Computed values

PBE0-D3(BJ)/SMD//B3LYP-D4 run on the aqueous cleavage of the Si-N bond of SiF3-N(SiH3)2 (a cluster model of silicon nitride) by acid hydrolysis with H3O⁺, 4 further explicit waters, etchant at 1 mol/L, associative path (remark: this method missed its lab check; probably too high, as the hydronium must stay beside the bond) finished: ΔG of the reactant complex vs. separated reactants (25 °C) = 33.6 kJ mol⁻¹, Gibbs free energy change at 25 °C from the separated reactants to transition state 1 (Si-O bond-forming step) = 49.1 kJ mol⁻¹, relative free energy ΔG of the adduct IM1 at 25 °C (separated reactants taken as zero) = 35.9 kJ mol⁻¹, ΔG‡ of TS2 (2 H transfers) measured from the separated reactants at 25 °C = 49.3 kJ mol⁻¹, ΔG of the second intermediate vs. separated reactants (adduct, 25 °C) = 26.1 kJ mol⁻¹, relative Gibbs energy of TS3 (Si-N scission, 25 °C, separated reactants = 0) = 33.0 kJ mol⁻¹